{"compound": "berlinite AlPO4", "space_group": "P3121, No. 152", "system": "ε_biax = +2% in the (0001) plane", "method": "PBE", "a [Å]": 5.157, "c-axis lattice parameter [Å]": 11.12, "mass density [g/cm^3]": 2.373, "mean nearest-neighbour distance [Å]": 1.585, "minimum first-shell distance around P [Å]": 1.549, "longest P bond length in the first coordination shell [Å]": 1.551, "observed": "unstrained AlPO4 (berlinite, P3121): a = 4.942 Å (298 K, X-ray diffraction); unstrained AlPO4 (trigonal, P3121): density 2.56 g/cm³ (single crystal, 298 K)"}
{"compound": "ordered Cd0.5Zn0.5O", "space_group": "R3m, No. 160", "system": "at the lattice parameters of MgZnO2", "method": "HSE06", "calculated minimum direct energy gap [eV]": 0.968}
{"compound": "HgSnSeTe", "space_group": "Pm, No. 6", "system": "ε_biax = +0.8% in the (100) plane", "method": "rVV10", "remark": "doubtful: the k-mesh, or the interpolation on it, may be too coarse", "density of states within about 0.2 eV of the Fermi energy [states/eV per atom]": 0.435}
{"compound": "hcp La", "space_group": "P63/mmc", "system": "+1% biaxial strain in the (0001) plane", "method": "PET-OMat-S (machine-learned potential)", "total energy per atom referenced to zero strain [meV/atom]": 0.822, "average in-plane stress (σxx + σyy)/2 (tensile > 0) [GPa]": 0.335}
{"compound": "ThSn2O6", "space_group": "P-31m", "method": "SevenNet-0 (machine-learned potential)", "heat of formation [eV/atom]": -2.4}
{"compound": "Ru6LaLuSi4", "space_group": "P6/mmm, No. 191", "system": "at p = 3 GPa", "method": "r2SCAN", "density of states within about 0.4 eV of the Fermi energy [states/eV per atom]": 0.751}
{"compound": "Nb2Ta2HfN5", "space_group": "I4/mmm, No. 139", "system": "I4mm ordered phase, 0% dissimilar pairs", "method": "PET-OMat-S (machine-learned potential)", "ΔE relative to the I4mm ordered structure (40% unlike pairs) [meV/atom]": 15.68}
{"compound": "Ti2N2O", "space_group": "Cc", "system": "-2.4% biaxial strain in the (001) plane", "method": "PBE", "remark": "doubtful", "direction-averaged hole mass mh (harmonic mean) [m_0]": 1.193}
{"compound": "BiTeF", "space_group": "P63mc, No. 186", "method": "r²SCAN+D3(BJ)", "wavenumber of the lowest-lying optical phonon at the Brillouin zone centre (negative if imaginary) [cm⁻¹]": 10.43}
{"compound": "ZnP4", "space_group": "P21/c, No. 14", "method": "r2SCAN", "B0 [GPa]": 67}
{"compound": "AuSbO2", "space_group": "P4mm, No. 99", "method": "PBE", "wavenumber of the lowest-lying optical phonon at the Brillouin zone centre (negative if imaginary) [cm⁻¹]": 52.51}
{"compound": "ordered Ga0.2Al0.8P", "space_group": "Imm2, No. 44", "method": "r2SCAN", "direction-averaged hole mass mh (harmonic mean) [m_0]": 0.337}